When VZrS2Se2 [Pm] is calculated with PBE+D3(BJ), the lattice constant a is 5.761 Å, the lattice constant b is 3.476 Å, the lattice constant c is 6.031 Å, the density is 5.008 g/cm³, the mean distance to the nearest neighbour is 2.458 Å and the β of the conventional cell is 90.03 °. When AlCrW2N2 [P4mm] (biaxial ε∥ = -1.5%, (001) plane) is calculated with DFT (PBEsol), the strain normal to the (001) plane is 3.270 %. We ran DFT (PBEsol) on Sn3Pb3Ca2 [P-4m2] (biaxial ε∥ = +1.5%, (001) plane) and found that its strain normal to the (001) plane is -1.711 %. When VTi2S2Se4 [C2/m] is calculated with PBE+D3(BJ), the density of states within about 0.2 eV of the Fermi level is 0.511 states/eV per atom, the spin polarisation near the Fermi level is 44.95 % and the largest spin moment on one atom is 0.948 μB. When BaSrO2 [R-3m] (-3.6% biaxial strain in the (11-20) plane, other dimensions held) is calculated with PET-OMat-S (machine-learned potential), the energy relative to the unstrained cell is 31.28 meV/atom and the mean in-plane stress, positive in tension is -7.605 GPa. We ran WC on WS3 [P4/ncc] (remark: doubtful: it includes the strain energy of another functional's geometry) and found that its formation energy is -0.4 eV/atom. We ran DFT (PBE) on InNbErC [P63mc] and found that its net magnetic moment is 0.7 μB/atom. When AlGaAg2S4 [Aem2] is calculated with DFT (PBEsol) (remark: doubtful: it includes the strain energy of another functional's geometry), the formation energy is -0.6 eV/atom. When VNb5Ta2N8 [P3m1] (12 GPa) is calculated with r2SCAN meta-GGA, the density of states within about 0.4 eV of the Fermi level is 0.319 states/eV per atom. When CdZnSeTe [Pm] (+2% biaxial strain in the (001) plane) is calculated with PET-MAD-S 1.6+D3(BJ) (machine-learned potential), the energy relative to the unstrained cell is 5.136 meV/atom and the mean in-plane stress, positive in tension is 1.450 GPa. When Nb5N6 [P63/mcm] (biaxial ε∥ = +2%, (11-20) plane) is calculated with r2SCAN meta-GGA, the energy relative to the unstrained cell is 15.01 meV/atom and the mean in-plane stress, positive in tension is 10.75 GPa. We ran GFN1-xTB (tight binding) on Ag2ClI [R-3m] and found that its hole mass (harmonic mean over directions) is 0.507 m_e, its shear modulus (Hill average) is 12.31 GPa, its Young's modulus (Hill average) is 34.38 GPa, its elastic constant C11 is 80.05 GPa and its elastic constant C12 is 50.97 GPa.